DFT results

Q: What does PBEsol give for CsCuZnSe2 in Cmme?
A: The conduction-band effective mass is 0.38 mₑ.

Q: What does r²SCAN give for Sn3Ni2Co in #164?
A: The mean atomic volume is 15.5 A^3/atom.

Task: estimate the PET-OMat-S (machine-learned potential) result for MnCr5 in Cmmm (remark: without LO-TO splitting).
Answer: maximum zone-center phonon frequency (no LO-TO splitting) 314 cm^-1

Task: estimate the rVV10 result for CHN5O3 in #9 (remark: doubtful).
Answer: reciprocal of the direction-averaged inverse hole effective mass 4.345 mₑ

Q: What does DD-r2SCANH give for CaCsSbCl6 in #149 (-0.5% equibiaxial strain in (0001))?
A: The theoretical minimum direct band gap is 6.015 eV and the median energy of optical transitions is 10.81 eV.

Q: What does HSE06 give for InHf4C2Sb in #187 (remark: doubtful: the average over energy may be far from the value at the Fermi level itself, and can even change the other way)?
A: The N(E) within ~0.2 eV of E_F is 0.251 states/eV per atom.

Q: What does r²SCAN give for Mg4Cd2S5Se in #156 (+1.5% shear deformation between [11-20] and [0001])?
A: The theoretical bandgap is 1.79 eV.

Q: What does PBEsol give for InCu2AgNi2 in #187?
A: The formation energy is 0.14 eV per atom.